Simulation summary

An inhibitor layer of CF3COOH (bound by CF3COOH + OH* → C2O2F3* + H2O) on amorphous HfO2 with 6.7 OH/nm² (1.19 nm² supercell) was studied in rev-vdW-DF2//r²SCAN+rVV10 (remark: r2SCAN+rVV10 missed its lab check on layers' densities and losses; one patch of a glass that a learned potential made), where its θ_sat, until sites run out or further molecules gain over 1.0 eV less than the first equals 4.2 molecules per nm².